Calculated properties

DFT-PBEsol predicts that the NbTaC₂ (101̄0) surface (space group R3̄m, No. 166) (4.5 Å slab) has a surface formation energy of 3.84 J/m2. DFT-PBE predicts that the SiNb₂N₃ (101̄0) surface (space group P3̄m1, No. 164) (9.9 Å slab) has a surface formation energy of 1.03 J/m2. PBE+D3 predicts that the (001) surface of LiAlO2 (space group P41212) (4.7 Å film) (remark: doubtful: it includes the strain energy of another functional's geometry) has a surface formation energy of 1.91 J/m2. DFT-r2SCAN gives the InPd₂Lu₂ (100) surface (space group P4/mbm, No. 127) (3.8 Å slab) a surface formation energy of 1.40 J/m2. DFT (LDA) predicts that the Sc₄O₃Se₂S (100) surface (space group C2, No. 5) (17.5 Å slab) (remark: doubtful: it includes the strain energy of another functional's geometry) has a surface formation energy of -0.03 J/m2. DFT-PBEsol gives the AlIn₂Sc₂N₅ (100) surface (space group C2/m, No. 12) (9.1 Å slab) a surface formation energy of 2.63 J/m2. optB88-vdW gives the ZnSb₂ (001) surface (space group Pa3̄, No. 205) (9.8 Å slab) (remark: doubtful: it includes the strain energy of another functional's geometry) a surface formation energy of 0.54 J/m2. In the lab, Bi (phase not stated) shows a mean surface energy of 0.5 J/m² (513 K). DFT-PBE gives the (10-11) surface of rhombohedral Bi (space group R-3m) (15.1 Å film) a surface formation energy of 0.30 J/m2. DFT-PBE predicts that the (110) surface of beta-LiPb (space group Pm-3m) (17.6 Å film) has a surface formation energy of 0.46 J/m2. MACE-MPA-0 (machine-learned potential) predicts that the NbTiC₂ (112̄0) surface (space group R3̄m, No. 166) (4.6 Å slab) has a surface formation energy of 3.12 J/m2. PET-OMAD-S (machine-learned potential) gives the TiHf₃C₂N₂ (110) surface (space group P4mm, No. 99) (6.8 Å slab) a surface formation energy of 1.62 J/m2. PET-OMAD-S (machine-learned potential) predicts that a (112̄0)-oriented surface of caesium oxide (Cs₂O) (space group R3̄m, No. 166) (6.4 Å slab) has a surface formation energy of 0.19 J/m2.